Relaxed structures from a DFT study of Cd on Zn's site at the Zn core of the 30° Shockley partial in ZnTe (F-43m)

They can include metastable forms and reference structures, such as a clean host or a free molecule. Learned potentials proposed many of the starting structures, and made any amorphous part.

The defect in the dipole's cell (CdTe288Zn287, charge -2), relaxed in r2SCAN:
576
Lattice="23.1802 -21.2111 1.0321 21.8721 21.2111 -1.1864 0 0 17.2967" pbc="T T T"
Te 11.877 10.115 -0.572
Zn 29.393 11.073 -0.53
Te 29.39 13.697 -0.49
Te 16.932 6.579 -0.393
Te 24.455 6.617 -0.363
Zn 19.428 7.466 -0.356
Zn 26.936 7.519 -0.429
Te 19.415 10.119 -0.38
Te 26.91 10.158 -0.437
Zn 14.389 10.978 -0.441
Zn 21.913 11.012 -0.377
Te 14.423 13.638 -0.414
Zn 24.425 14.563 -0.38
Zn 24.522 3.974 -0.292
Te 21.927 13.66 -0.346
Zn 16.931 14.531 -0.349
Te 24.468 17.207 -0.302
Zn 19.52 18.091 -0.237
Zn 14.734 0.343 -0.005
Zn 19.895 -3.1 0.098
Zn 27.425 -3.097 0.133
Te 17.422 -3.987 0.167
Te 32.59 -3.901 0.247
Te 15.004 -7.519 0.357
Zn 32.572 -6.586 0.357
Zn 12.473 -3.081 0.355
Zn 10.017 -6.629 0.593
Te 10.001 -4.023 0.645
Zn 35.129 -3.12 0.716
Te 40.192 -4.025 0.791
Zn 5.095 -3.086 0.816
Te 42.823 -0.462 0.931
Te 5.189 -0.439 0.937
Zn 40.351 0.445 1.012
Zn 2.745 0.461 1.043
Te 35.373 -0.447 1.05
Te 40.547 3.093 1.213
Zn 5.517 3.978 1.282
Zn 35.68 4.084 1.385
Te 35.665 6.703 1.428
Zn 8.108 7.474 1.481
Zn 33.16 0.735 1.575
Te 10.688 2.974 1.565
Te 33.166 3.294 1.597
Zn 30.653 7.589 1.61
Te 30.645 10.211 1.619
Zn 13.171 3.9 1.716
Te 13.152 6.573 1.669
Te 28.189 6.648 1.729
Te 15.657 10.106 1.727
Zn 25.661 11.035 1.737
Zn 28.156 14.585 1.689
Zn 28.23 4.01 1.801
Te 20.704 6.601 1.814
Zn 15.656 7.445 1.757
Zn 23.194 7.49 1.802
Te 23.169 10.136 1.782
Zn 18.157 10.994 1.78
Te 18.184 13.648 1.809
Te 25.664 13.676 1.77
Zn 20.685 14.544 1.823
Te 18.287 3.066 1.871
Te 25.773 3.088 1.879
Zn 20.771 3.951 1.892
Te 20.748 17.193 1.908
Zn 23.248 18.105 1.876
Te 30.939 -0.444 2.032
Zn 11.17 0.301 1.982
Zn 25.933 0.446 2.033
Te 23.473 -0.458 2.073
Zn 18.498 0.424 2.086
Te 16.049 -0.474 2.163
Te 26.157 -18.1 2.294
Zn 21.176 -17.216 2.332
Te 21.162 -3.984 2.27
Te 28.732 -3.962 2.318
Zn 16.163 -3.109 2.334
Zn 23.645 -3.101 2.252
Te 21.248 -14.568 2.402
Te 28.755 -14.572 2.406
Zn 23.753 -13.682 2.38
Te 23.775 -11.03 2.398
Zn 26.281 -10.152 2.414
Zn 18.774 -10.147 2.439
Te 18.745 -7.508 2.412
Te 26.27 -7.497 2.374
Zn 21.233 -6.627 2.36
Zn 28.779 -6.624 2.424
Zn 31.253 -3.107 2.371
Zn 16.294 -13.659 2.496
Te 31.303 -11.062 2.5
Te 16.282 -11.027 2.522
Te 33.824 -7.501 2.548
Zn 13.753 -6.65 2.535
Te 13.713 -4.032 2.484
Zn 33.811 -10.179 2.603
Zn 11.279 -10.15 2.688
Te 11.265 -7.528 2.727
Zn 36.343 -6.653 2.763
Te 36.391 -3.989 2.878
Zn 8.809 -3.099 2.851
Zn 38.924 -3.121 2.944
Te 6.308 -3.996 2.952
Te 8.863 -0.474 3.087
Zn 6.444 0.485 3.092
Zn 44.081 0.451 3.097
Te 39.074 -0.463 3.152
Te 1.489 -0.45 3.187
Zn 36.606 0.467 3.324
Te 6.778 3.114 3.448
Zn 39.318 3.996 3.39
Te 36.825 3.115 3.523
Zn 9.367 3.924 3.639
Zn 34.413 7.564 3.62
Te 9.353 6.594 3.668
Zn 31.892 4.115 3.811
Te 31.907 6.734 3.75
Zn 11.874 7.446 3.812
Te 11.882 10.126 3.757
Zn 29.391 11.075 3.797
Te 29.389 13.7 3.837
Te 14.508 3.048 3.933
Te 16.938 6.584 3.934
Zn 26.939 7.514 3.907
Te 19.419 10.121 3.945
Te 26.911 10.155 3.89
Zn 14.391 10.993 3.875
Zn 21.916 11.013 3.948
Te 14.422 13.654 3.889
Zn 24.426 14.565 3.943
Te 29.472 3.119 3.952
Zn 16.998 3.931 4.016
Zn 24.529 3.969 4.047
Te 24.456 6.614 3.965
Zn 19.434 7.47 3.971
Te 21.929 13.661 3.978
Zn 16.932 14.535 3.969
Te 24.471 17.208 4.019
Te 22.051 3.077 4.069
Zn 19.508 18.09 4.076
Te 27.169 -0.457 4.205
Zn 22.232 0.434 4.233
Zn 29.612 0.487 4.152
Te 12.356 -0.498 4.31
Te 19.768 -0.46 4.26
Zn 14.789 0.421 4.314
Te 24.923 -3.982 4.427
Zn 19.897 -3.102 4.424
Te 22.405 -18.11 4.482
Zn 24.921 -17.214 4.464
Te 24.997 -14.562 4.538
Te 22.494 -7.508 4.526
Zn 24.99 -6.629 4.524
Te 17.428 -3.995 4.496
Zn 27.42 -3.098 4.453
Te 17.509 -14.571 4.644
Zn 20.005 -13.684 4.573
Zn 27.517 -13.691 4.57
Te 20.019 -11.038 4.595
Te 27.54 -11.03 4.582
Zn 22.515 -10.155 4.559
Te 30.061 -7.494 4.602
Zn 17.486 -6.631 4.579
Te 32.594 -3.897 4.58
Zn 12.456 -3.107 4.637
Zn 15.029 -10.157 4.699
Zn 30.058 -10.165 4.655
Te 15.008 -7.529 4.687
Zn 32.569 -6.571 4.683
Te 12.532 -11.019 4.833
Zn 10.02 -6.645 4.913
Te 10.003 -4.031 4.984
Zn 35.138 -3.015 5.025
Te 40.178 -4.024 5.089
Zn 5.099 -3.088 5.134
Te 42.834 -0.465 5.244
Te 5.192 -0.44 5.243
Zn 40.366 0.439 5.312
Te 35.22 -0.389 5.401
Zn 10.047 0.303 5.409
Zn 2.745 0.461 5.356
Te 40.541 3.088 5.53
Zn 5.532 3.974 5.622
Zn 35.601 4.051 5.719
Te 10.586 2.968 5.807
Te 35.66 6.683 5.754
Zn 8.116 7.458 5.839
Te 33.131 3.23 5.901
Zn 30.657 7.586 5.934
Te 30.646 10.211 5.943
Zn 13.135 3.817 6.049
Te 13.127 6.52 5.994
Te 15.649 10.087 6.04
Zn 28.147 14.581 6.017
Te 20.707 6.601 6.14
Te 28.197 6.633 6.058
Zn 15.631 7.421 6.079
Zn 23.197 7.489 6.129
Te 23.168 10.135 6.108
Zn 18.149 10.987 6.102
Zn 25.659 11.032 6.062
Te 18.18 13.644 6.128
Te 25.657 13.671 6.095
Zn 20.682 14.543 6.145
Te 18.295 3.067 6.202
Te 25.792 3.084 6.213
Zn 20.777 3.952 6.22
Zn 28.266 3.985 6.154
Te 20.746 17.193 6.222
Zn 23.249 18.105 6.196
Te 30.829 -0.46 6.272
Te 23.487 -0.455 6.411
Zn 18.504 0.423 6.406
Zn 25.958 0.44 6.381
Te 16.054 -0.467 6.48
Te 26.165 -18.101 6.617
Te 21.161 -3.984 6.595
Te 28.706 -3.983 6.636
Zn 16.153 -3.107 6.646
Zn 23.644 -3.1 6.572
Zn 21.165 -17.219 6.652
Te 21.244 -14.572 6.724
Te 28.76 -14.576 6.737
Zn 23.747 -13.686 6.702
Te 23.768 -11.035 6.721
Zn 26.274 -10.159 6.736
Te 18.744 -7.511 6.74
Te 26.258 -7.508 6.695
Zn 21.231 -6.628 6.685
Zn 28.763 -6.631 6.741
Zn 31.203 -3.057 6.653
Zn 16.279 -13.668 6.823
Te 31.305 -11.072 6.836
Te 16.282 -11.034 6.848
Zn 18.771 -10.15 6.764
Zn 13.75 -6.631 6.849
Te 13.699 -4.014 6.801
Zn 33.807 -10.171 6.931
Te 33.825 -7.495 6.871
Zn 33.124 0.722 6.855
Zn 11.277 -10.141 7.012
Te 11.264 -7.519 7.056
Zn 36.347 -6.655 7.072
Te 36.413 -4 7.14
Zn 8.77 -3.06 7.156
Te 6.29 -4.006 7.278
Zn 38.939 -3.12 7.257
Zn 6.48 0.395 7.412
Zn 44.084 0.448 7.417
Te 8.874 -0.506 7.546
Te 39.129 -0.472 7.455
Te 1.496 -0.45 7.507
Zn 36.636 0.379 7.55
Zn 39.291 3.979 7.705
Te 6.761 3.059 7.784
Te 36.818 3.064 7.822
Zn 34.412 7.575 7.927
Zn 9.352 3.792 7.983
Te 9.361 6.511 8.009
Zn 31.975 4.134 8.101
Te 31.911 6.752 8.081
Zn 11.861 7.431 8.129
Te 11.877 10.111 8.075
Zn 29.393 11.073 8.121
Zn 26.944 7.514 8.224
Te 26.912 10.155 8.214
Zn 14.391 10.972 8.188
Te 14.428 13.628 8.193
Te 29.39 13.698 8.161
Te 14.492 3.01 8.261
Te 29.542 3.085 8.282
Zn 16.971 3.922 8.332
Te 16.931 6.581 8.256
Te 24.46 6.614 8.29
Zn 19.427 7.468 8.293
Te 19.414 10.121 8.269
Zn 21.911 11.014 8.271
Te 21.924 13.663 8.303
Zn 16.93 14.53 8.29
Zn 24.423 14.565 8.268
Te 24.464 17.209 8.347
Te 22.054 3.077 8.396
Zn 24.533 3.967 8.367
Zn 19.518 18.09 8.394
Te 12.339 -0.551 8.506
Zn 29.693 0.409 8.491
Te 19.764 -0.457 8.589
Te 27.206 -0.451 8.562
Zn 14.735 0.343 8.644
Zn 22.231 0.433 8.561
Te 24.913 -3.985 8.748
Zn 19.896 -3.099 8.749
Te 22.404 -18.111 8.8
Zn 24.919 -17.216 8.782
Zn 24.988 -6.631 8.846
Te 17.422 -3.985 8.816
Zn 27.401 -3.091 8.758
Te 24.995 -14.562 8.859
Zn 20.001 -13.69 8.895
Zn 27.511 -13.684 8.891
Te 20.018 -11.043 8.919
Te 27.539 -11.024 8.904
Zn 22.514 -10.158 8.883
Te 22.492 -7.511 8.85
Te 30.064 -7.479 8.919
Zn 17.485 -6.622 8.902
Te 32.596 -3.865 8.872
Te 17.508 -14.583 8.963
Zn 15.031 -10.145 9.019
Zn 30.055 -10.147 8.974
Te 15.005 -7.516 9.005
Zn 32.57 -6.541 8.995
Zn 12.473 -3.08 9.004
Te 12.536 -11.009 9.154
Zn 10.016 -6.627 9.242
Zn 33.226 0.717 9.212
Te 10.001 -4.021 9.295
Zn 35.171 -3.088 9.296
Te 40.194 -4.028 9.402
Zn 5.092 -3.087 9.465
Te 42.84 -0.464 9.571
Te 5.183 -0.439 9.584
Zn 40.368 0.437 9.635
Zn 2.737 0.459 9.687
Te 35.516 -0.497 9.78
Te 40.545 3.089 9.845
Zn 5.514 3.976 9.93
Zn 35.634 4.069 9.985
Te 35.672 6.697 10.061
Zn 8.106 7.471 10.128
Te 10.687 2.975 10.213
Te 33.187 3.212 10.234
Te 13.151 6.573 10.317
Zn 30.658 7.592 10.251
Te 30.647 10.215 10.271
Zn 28.155 14.586 10.338
Zn 13.17 3.9 10.364
Zn 28.274 3.985 10.41
Te 28.201 6.633 10.377
Zn 15.654 7.451 10.403
Zn 23.194 7.491 10.448
Te 15.651 10.112 10.371
Te 23.168 10.139 10.43
Zn 18.153 10.998 10.427
Zn 25.661 11.037 10.383
Te 25.662 13.678 10.418
Te 18.287 3.069 10.52
Te 25.799 3.086 10.533
Zn 20.771 3.953 10.54
Te 20.703 6.603 10.463
Te 18.177 13.653 10.456
Zn 20.68 14.547 10.471
Zn 23.24 18.106 10.524
Te 31.099 -0.363 10.639
Zn 11.168 0.301 10.629
Te 20.737 17.196 10.553
Te 23.493 -0.454 10.739
Zn 18.499 0.426 10.738
Zn 25.961 0.442 10.7
Te 16.05 -0.472 10.813
Te 26.153 -18.102 10.941
Te 21.167 -3.981 10.92
Te 28.707 -3.958 10.937
Zn 23.651 -3.098 10.898
Zn 31.18 -2.987 10.911
Zn 21.17 -17.22 10.972
Te 21.247 -14.571 11.047
Zn 23.751 -13.684 11.026
Te 23.773 -11.032 11.045
Te 26.266 -7.497 11.018
Zn 21.235 -6.624 11.008
Zn 16.166 -3.108 10.984
Te 28.753 -14.575 11.053
Zn 16.29 -13.66 11.134
Te 31.3 -11.066 11.147
Zn 26.278 -10.152 11.059
Zn 18.776 -10.145 11.085
Te 18.747 -7.506 11.06
Zn 28.773 -6.615 11.057
Te 13.715 -4.03 11.134
Te 16.286 -11.026 11.168
Zn 33.807 -10.178 11.247
Te 33.822 -7.502 11.184
Zn 13.754 -6.647 11.183
Zn 11.279 -10.145 11.333
Te 11.266 -7.524 11.377
Zn 36.362 -6.714 11.386
Te 36.474 -4.077 11.388
Zn 8.807 -3.098 11.5
Te 6.306 -3.995 11.601
Zn 38.963 -3.133 11.573
Te 8.86 -0.473 11.735
Zn 44.079 0.45 11.747
Zn 6.439 0.484 11.739
Te 39.171 -0.478 11.819
Te 1.488 -0.45 11.837
Zn 36.744 0.507 11.875
Zn 39.347 4.011 12.026
Te 6.776 3.112 12.096
Te 36.859 3.143 12.13
Zn 34.423 7.568 12.237
Zn 9.365 3.923 12.287
Zn 31.927 4.114 12.348
Te 9.352 6.593 12.316
Te 31.92 6.733 12.395
Te 11.88 10.126 12.402
Zn 29.393 11.075 12.446
Zn 11.873 7.446 12.46
Zn 26.942 7.513 12.538
Te 26.912 10.155 12.536
Zn 14.392 10.987 12.529
Te 14.422 13.647 12.547
Te 29.389 13.7 12.487
Te 14.506 3.05 12.581
Te 29.51 3.119 12.599
Te 16.934 6.591 12.583
Te 24.458 6.617 12.611
Zn 19.43 7.474 12.618
Te 19.414 10.126 12.593
Zn 21.912 11.017 12.595
Te 21.924 13.665 12.626
Zn 16.931 14.531 12.624
Zn 24.422 14.566 12.591
Zn 29.725 0.476 12.719
Te 22.054 3.079 12.715
Zn 16.995 3.936 12.663
Zn 24.532 3.972 12.678
Te 24.464 17.209 12.668
Zn 19.509 18.086 12.731
Te 19.772 -0.457 12.911
Te 27.258 -0.441 12.869
Zn 22.235 0.437 12.883
Te 12.353 -0.498 12.957
Zn 14.786 0.423 12.961
Te 22.401 -18.111 13.127
Zn 24.917 -17.217 13.111
Te 17.433 -3.992 13.145
Te 24.936 -3.971 13.076
Zn 19.903 -3.099 13.074
Zn 27.433 -3.086 13.081
Te 24.994 -14.565 13.185
Zn 20.016 -13.675 13.218
Zn 27.512 -13.696 13.218
Te 20.026 -11.03 13.242
Te 27.531 -11.037 13.229
Zn 22.522 -10.148 13.207
Te 22.501 -7.5 13.174
Te 30.037 -7.513 13.242
Zn 17.49 -6.628 13.227
Zn 24.999 -6.621 13.169
Te 32.425 -3.941 13.162
Te 17.523 -14.558 13.285
Zn 15.033 -10.153 13.342
Zn 30.047 -10.181 13.302
Te 15.011 -7.526 13.334
Zn 32.54 -6.609 13.313
Zn 12.455 -3.107 13.285
Te 12.537 -11.016 13.477
Zn 10.021 -6.644 13.561
Te 10.002 -4.031 13.633
Cd 35.085 -3.143 13.64
Te 40.177 -4.024 13.749
Zn 5.093 -3.088 13.782
Te 42.854 -0.468 13.914
Te 5.19 -0.44 13.893
Te 35.409 -0.336 14.03
Zn 40.398 0.447 13.988
Zn 2.743 0.461 14.006
Zn 10.046 0.304 14.056
Te 40.554 3.097 14.179
Zn 5.53 3.973 14.271
Zn 35.695 4.083 14.319
Te 35.673 6.705 14.388
Zn 33.158 0.775 14.484
Te 10.585 2.968 14.455
Zn 8.116 7.456 14.488
Te 33.169 3.327 14.556
Te 13.126 6.522 14.642
Zn 30.663 7.581 14.569
Te 30.65 10.206 14.592
Zn 13.134 3.819 14.697
Zn 28.249 4.004 14.746
Te 28.197 6.644 14.702
Zn 15.63 7.425 14.731
Te 15.644 10.093 14.7
Zn 25.658 11.033 14.705
Te 25.656 13.672 14.741
Zn 28.146 14.582 14.664
Te 18.292 3.069 14.847
Te 20.704 6.604 14.785
Zn 23.194 7.492 14.77
Te 23.166 10.137 14.753
Zn 18.147 10.988 14.754
Te 18.177 13.645 14.784
Zn 20.681 14.543 14.798
Zn 23.246 18.104 14.849
Te 25.789 3.088 14.853
Zn 20.774 3.956 14.861
Te 20.741 17.193 14.881
Te 30.96 -0.433 14.995
Zn 25.982 0.446 15.009
Te 16.05 -0.467 15.126
Te 23.508 -0.45 15.056
Zn 18.498 0.425 15.05
Te 21.174 -3.978 15.245
Zn 23.658 -3.095 15.222
Te 26.162 -18.101 15.265
Zn 21.18 -17.214 15.303
Te 26.268 -7.495 15.344
Zn 21.239 -6.622 15.333
Te 28.713 -3.959 15.291
Zn 16.152 -3.107 15.293
Zn 31.225 -3.097 15.328
Te 21.25 -14.566 15.373
Te 28.759 -14.577 15.385
Zn 23.754 -13.68 15.351
Te 23.774 -11.028 15.37
Zn 18.779 -10.143 15.411
Zn 26.279 -10.15 15.384
Te 18.751 -7.504 15.388
Zn 28.775 -6.621 15.388
Te 13.699 -4.015 15.449
Zn 16.301 -13.656 15.462
Te 31.304 -11.074 15.483
Te 16.288 -11.024 15.495
Te 33.822 -7.494 15.512
Zn 13.751 -6.632 15.496
Zn 33.807 -10.174 15.576
Zn 11.28 -10.144 15.656
Te 11.265 -7.522 15.704
Zn 36.355 -6.689 15.747
Zn 8.769 -3.06 15.804
Te 6.289 -4.005 15.925
Te 36.467 -4.036 15.924
Zn 38.97 -3.126 15.935
Te 39.107 -0.463 16.126
Zn 6.481 0.396 16.06
Zn 44.093 0.45 16.084
Te 1.502 -0.451 16.165
Te 8.874 -0.506 16.194
Zn 36.674 0.526 16.225
Te 6.762 3.06 16.433
Zn 39.352 4.01 16.359
Te 36.848 3.148 16.482
Zn 9.352 3.792 16.632
Zn 34.426 7.569 16.574
Zn 31.889 4.129 16.746
Te 9.362 6.513 16.658
Te 31.917 6.739 16.728
Zn 11.861 7.432 16.778
Te 14.491 3.01 16.909
Te 29.485 3.123 16.931
Te 22.048 3.078 17.037
Zn 16.97 3.921 16.979
Zn 29.678 0.497 17.138
Te 12.338 -0.552 17.154
Te 19.759 -0.458 17.23
Te 27.232 -0.449 17.2
Zn 22.223 0.434 17.193
Zn 24.922 -17.214 17.433
Te 24.93 -3.975 17.405
Te 22.407 -18.109 17.455
Te 24.996 -14.56 17.509
Zn 20.016 -13.677 17.545
Zn 27.512 -13.684 17.54
Zn 22.522 -10.15 17.533
Te 22.501 -7.503 17.5
Zn 17.484 -6.623 17.55
Zn 24.998 -6.625 17.498
Te 17.519 -14.56 17.614
Te 20.025 -11.032 17.568
Te 27.538 -11.024 17.553
Zn 30.054 -10.153 17.622
Te 30.059 -7.483 17.57
Zn 15.031 -10.147 17.667
Te 12.535 -11.017 17.801
